## sodium hexafluorophosphate (NaPF6) in Fm-3m, (001)-plane biaxial strain: +4.5%, cell clamped out of plane
vdW-DF-C09 results
theoretical smallest direct gap: 6.779 eV